First-principles data

Within PBEsol on HSE06 geometries, the zirconium-vacancy pair (Zr(Si)–v(Si)) in α-quartz silica (P3221) (charge -1, spin 1/2, about C1 symmetry, nucleus: Si with 4 O at 1.61 Å, 3.26 Å from the atom with the most spin) (remark: the isotropic part lacks core polarization) is found to have a Si-29 contact hyperfine constant of 0.47 MHz and a ²⁹Si dipolar hyperfine coupling T (A∥ = a_iso + 2T) of -0.31 MHz.

The tin-silicon pair (Sn(Si)–Si(i)) in silicon (Si) (charge +1, spin 1/2, about Cs symmetry, nucleus: Si with 4 Si at 2.35 to 2.44 Å and 1 Sn at 2.68 Å, 2.43 Å from the atom with the most spin, mean of 2 alike) was studied in DD-PBE0 on HSE06 geometries (remark: this charge is never the stable one; the isotropic part lacks core polarization), where its Si-29 contact hyperfine constant equals -34.6 MHz and its ²⁹Si dipolar hyperfine coupling T (A∥ = a_iso + 2T) equals -2.96 MHz.

An arsenic dopant on a silicon site (As(Si)) in β-silicon nitride (P63/m) (charge 0, spin 1/2, about Cs symmetry, nucleus: Si with 4 N at 1.73 Å, 3.13 Å from the atom with the most spin) was studied in r2SCAN on HSE06 geometries (remark: this charge is never the stable one; the isotropic part lacks core polarization), where its Si-29 contact hyperfine constant equals -18.3 MHz and its ²⁹Si dipolar hyperfine coupling T (A∥ = a_iso + 2T) equals -1.52 MHz.

Within DD-PBE0 on HSE06 geometries, a zinc dopant on a silicon site (Zn(Si)) in disilicon dinitride oxide (Si2N2O) (Cmc21) (charge +1, spin 3/2, about C1 symmetry, nucleus: Si with 1 O at 1.61 Å and 3 N at 1.70 to 1.74 Å, 1.74 Å from the atom with the most spin, mean of 3 alike) (remark: not fully relaxed; the isotropic part lacks core polarization) is found to have a Si-29 contact hyperfine constant of 10.3 MHz and a ²⁹Si dipolar hyperfine coupling T (A∥ = a_iso + 2T) of 0.15 MHz.

The arsenic-vacancy pair (As(Si)–v(Si)) in 4H-silicon carbide (4H polytype, charge -1, spin 1, on the quasi-cubic site of Si and the quasi-cubic site of Si, about C1 symmetry, nucleus: Si with 4 C at 1.84 to 1.90 Å, 1.84 Å from the atom with the most spin) was studied in DD-PBE0 on HSE06 geometries (remark: the isotropic part lacks core polarization), where its Si-29 contact hyperfine constant equals 13.2 MHz and its ²⁹Si dipolar hyperfine coupling T (A∥ = a_iso + 2T) equals -0.67 MHz.